Simulation summary

According to r2SCAN+rVV10, a surface Ru atom (bonded to 9 Ru, and to Mg of the adsorbate; 0.1 Å below the adsorbate-free surface's top heavy atom; one of 2 alike) beside intact adsorbed MgCp2 on bare Ru(0001) (coverage 0.99 per nm²) (remark: partly dissociated, with a bond stretched by over 18%) has a d_min(Ru–Ru) of 2.53 Å, a Ru-Ru bond length (max) of 2.82 Å and a r(Ru_surf–Mg_ads) of 2.59 Å.